DFT (PBEsol) gives rhombohedral ZnGeN2 (11-20) [R3m] (4.8 Å thick film) an electron affinity of 5.1 eV.

WC predicts that S incorporated on the O sublattice (site 2 of 5) in monoclinic Y2VO5 [C2/c] (sublattice concentration 1/20) has a net spin moment of the cell of 4 μB and a largest spin moment on one atom of 0.951 μB.

DFT (r2SCAN) gives rock-salt SnAs (110) (12.1 Å thick film) a work function of 4.6 eV.

hybrid DFT (HSE06) predicts that L12 CrNi3 [Pm-3m] (remark: doubtful) has a volume of 12 Å³/atom.

DFT (PBEsol) predicts that Ga substituting for Si in Sc2AlSi2 [C2/m] (1 in 12) has a substitution energy of 0.6 eV.

HISS predicts that an ultrathin sheet of monoclinic RhBr3 [C2/m] (3-layer stack) (remark: doubtful) has a hole mass (harmonic mean over directions) of 2.283 m_e.

DFT (PBEsol) predicts that cubic ErTl (110) [Pm-3m] (10.6 Å thick film) (remark: doubtful) has a density of states within about 0.2 eV of the Fermi level of 4.262 states/eV per atom.

hybrid DFT (HSE06) predicts that Si incorporated on the Ga sublattice (3-fold site) in tetragonal SrGa6 [P4/mmm] (sublattice concentration 1/24) has a substitution energy of 0.7 eV.

PET-OMat-S (machine-learned potential) predicts that tetragonal YAgTe2 [P-421m] has a shear modulus (Hill average) of 19.95 GPa, a Young's modulus (Hill average) of 50.97 GPa, an elastic constant C11 of 57.78 GPa, an elastic constant C12 of 27.50 GPa, an elastic constant C13 of 30.21 GPa and an elastic constant C33 of 52.33 GPa.

BEEF-vdW gives the (100) surface of BaZn2Si2 [I4/mmm] (8.9 Å film) a work function of 3.4 eV.

DSH gives a neutral Se vacancy (site 5 of 6) in monoclinic YTlP2Se6 [P21] (40-site supercell) a calculated widest gap near the Fermi level of 2.468 eV and a calculated gap between filled and empty levels of 2.468 eV.

DFT (r2SCAN) gives Rh incorporated on the Hf sublattice (15-fold site) in hexagonal Hf5Si3 [P63/mcm] (sublattice concentration 1/20) a density of states within about 0.4 eV of the Fermi level of 0.502 states/eV per atom.

DFT (r2SCAN) gives tetragonal ZnCdGa [P4/nmm] a lattice constant a of 3.962 Å, a lattice constant c of 7.131 Å, a density of 7.343 g/cm³, a mean distance to the nearest neighbour of 2.655 Å and a mean distance from Cd to its 5 nearest neighbours of 2.910 Å.

hybrid DFT (HSE06) predicts that Na incorporated on the Ca sublattice (site 2 of 3) in orthorhombic ordered Sr0.375Ca0.625 [Cmmm] (sublattice concentration 1/20) (remark: doubtful: it includes the strain energy of another functional's geometry) has a substitution energy of 0.2 eV.

vdW-DF-cx predicts that Sb substituting for Sn in α-SnO [P4/nmm] (25% Sb) has a density of states within about 0.4 eV of the Fermi level of 0.231 states/eV per atom.

DFT (r2SCAN) gives W incorporated on the Sc sublattice in cubic ScFe4Ga [F-43m] (sublattice concentration 1/4) a density of states within about 0.4 eV of the Fermi level of 0.770 states/eV per atom, a spin polarisation near the Fermi level of -24.30 %, a net spin moment of the cell of 33.71 μB and a largest spin moment on one atom of 2.509 μB.

DFT (PBEsol) predicts that S incorporated on the O sublattice in orthorhombic YAuOSe [Cmme] (sublattice concentration 1/8) has a substitution energy of 4.5 eV.

PET-OMat-S (machine-learned potential) gives a neutral Ga-on-Au antisite defect in tetragonal LaAu4Ga3 [P4/mmm] (32-atom simulation cell, with respect to the elemental phases) a formation energy of 0.2 eV.

MACE-MPA-0+D3(BJ) (machine-learned potential) predicts that Se substituting for O (next to 2 Ti) in Ruddlesden-Popper Sr2TiO4 [I4/mmm] (1 in 20) has a substitution energy of 5.8 eV.

HISS predicts that the (001) surface of CaScCuSe3 [P21/m] (16.9 Å film) has an ionization energy of 5.8 eV.

DFT (PBEsol) gives tetragonal Y2PdAg (110) [P4/mmm] (14.9 Å thick film) a surface energy of 1.1 J/m2.

DFT (r2SCAN) predicts that trigonal ordered Hf0.25Zr0.75Sb0.5P0.5 [P3m1] has a density of states within about 0.2 eV of the Fermi level of 0.242 states/eV per atom, a shear modulus (Hill average) of 72.83 GPa, a Young's modulus (Hill average) of 182.3 GPa, an elastic constant C11 of 185.9 GPa, an elastic constant C12 of 77.05 GPa and an elastic constant C13 of 92.18 GPa.

DFT (PBEsol) predicts that a neutral native Au interstitial in tetragonal PtAu2 [I4/mmm] (27-site supercell) (remark: doubtful) has a density of states within about 0.4 eV of the Fermi level of 0.578 states/eV per atom.

hybrid DFT (HSE06) predicts that monoclinic La6SbTe3S2 [C2/m] has a density of states within about 0.4 eV of the Fermi level of 0.400 states/eV per atom.